DFT results

A lithium-for-zirconium substitution in rock salt zirconium mononitride was studied in PBEsol (remark: not checked against measurements), where its diagonal component of the isotropic elastic dipole tensor, P_11 = P_22 = P_33 (positive for lattice expansion) equals -5.3 eV. Within PBEsol, substitutional germanium in cobalt [Fm-3m, No. 225] (remark: the same calculation in RPBE missed its lab check) is found to have a diagonal component of the isotropic elastic dipole tensor, P_11 = P_22 = P_33 (positive for lattice expansion) of 2.7 eV. A bismuth-for-boron substitution in cubic boron arsenide (minimum-energy configuration at every charge state) was studied in r²SCAN (remark: not checked against measurements), where its principal value of the isotropic elastic dipole tensor, P, for q = +2 and E_F = E_VBM (positive = expansive) equals 26.0 eV. Within HSE06, substitutional sulfur in diamond-cubic germanium (minimum-energy configuration at every charge state) is found to have a principal value of the isotropic elastic dipole tensor, P, for q = +1 and E_F = E_VBM (positive = expansive) of 2.4 eV. Within r²SCAN, O on F's site next to Y on Ca's site in CaF2 [Fm-3m] (in its lowest form at each charge) (remark: not checked against measurements) is found to have a one third of the trace of the isotropic elastic dipole tensor, Tr(P)/3, in the 0 charge state (positive if the defect expands the lattice) of 0.4 eV. The tellurium-silicon pair (Te_As–Si_As) in ZB gallium(III) arsenide (minimum-energy configuration at every charge state) was studied in r²SCAN, where its one third of the trace of the isotropic elastic dipole tensor, Tr(P)/3, in the 0 charge state (positive if the defect expands the lattice) equals 5.4 eV.